{"compound": "CsCdAuS2", "space_group": "#67", "method": "r2SCAN + SOC", "valence-band spin splitting [meV]": 0.00, "valence-band spin-splitting constant [eV Å]": 0.00, "magnitude of the conduction-band spin splitting [meV]": 0.00, "conduction-band spin-splitting coefficient α [eV Å]": 0.00}
{"compound": "Sr3Ac2UP6", "space_group": "#12", "method": "r2SCAN+rVV10", "electric field gradient V_zz at Ac [×10²¹ V/m²]": 11.4, "asymmetry parameter η of the Ac EFG tensor": 0.05}
{"compound": "Sr4FeNbO8", "space_group": "#65", "method": "r2SCAN+U shifted to the HSE06 gap", "refractive index in the long-wavelength limit": 2.02, "high-frequency dielectric constant ε_∞": 4.09, "589 nm refractive index": 2.08, "long-wavelength birefringence": 0.020, "refractive-index anisotropy at 589 nm": 0.025, "Abbe number": 23}
{"compound": "Mn3Sn", "space_group": "#225", "method": "r²SCAN", "reflectance (λ = 450 nm) [%]": 42, "reflectance (λ = 550 nm) [%]": 44, "reflectance (λ = 633 nm) [%]": 43, "reflectance (λ = 650 nm) [%]": 45}